compound & case & method & result \\
\hline
aluminum nitride (AlN) & silicon–nitrogen defect pair (Si$_{\mathrm{Al}}$–N$_{\mathrm{i}}$), charge +1, spin 1/2, about Cs symmetry, nucleus: N with 1 N at 1.35 Å and 3 Al at 1.88 to 1.96 Å, 1.35 Å from the atom with the most spin & PBEsol on HSE06 geometries & ¹⁴N Fermi contact hyperfine constant 4.56 MHz; dipolar hyperfine coupling T of ¹⁴N (A∥ = A$_{iso}$ + 2T) 16.7 MHz; e²Qq/h (¹⁴N) -4.13 MHz; net spin within the atom's Voronoi cell 0.306 electrons \\
gallium nitride (GaN) & scandium–nitrogen defect pair (Sc$_{\mathrm{Ga}}$–N$_{\mathrm{i}}$), charge +1, spin 1, about Cs symmetry, nucleus: N with 4 Ga at 1.90 to 1.96 Å, 2.82 Å from the atom with the most spin, mean of 2 alike & PBEsol on HSE06 geometries & ¹⁴N Fermi contact hyperfine constant 3.80 MHz; dipolar hyperfine coupling T of ¹⁴N (A∥ = A$_{iso}$ + 2T) 1.01 MHz; net spin within the atom's Voronoi cell 0.037 electrons \\
beta-Si$_3$N$_4$ & silicon-site technetium (TcSi), charge +1, spin 1, about Cs symmetry, nucleus: N with 2 Si at 1.76 Å and 1 Tc at 1.92 Å, 1.92 Å from the atom with the most spin & HSE06 & ¹⁴N Fermi contact hyperfine constant -1.15 MHz; dipolar hyperfine coupling T of ¹⁴N (A∥ = A$_{iso}$ + 2T) 2.87 MHz; e²Qq/h (¹⁴N) -1.54 MHz; EFG asymmetry parameter η 0.49; net spin within the atom's Voronoi cell 0.140 electrons; s contribution to the site's PAW-sphere spin magnetisation 0.001 electrons \\
zinc blende BN & boron-site vanadium, charge -1, spin 3/2, about C3v symmetry, nucleus: N with 3 B at 1.50 Å and 1 V at 1.85 Å, 1.85 Å from the atom with the most spin & DD-PBE0 on HSE06 geometries & ¹⁴N Fermi contact hyperfine constant -1.99 MHz; dipolar hyperfine coupling T of ¹⁴N (A∥ = A$_{iso}$ + 2T) 0.64 MHz; e²Qq/h (¹⁴N) -3.46 MHz; net spin within the atom's Voronoi cell 0.047 electrons \\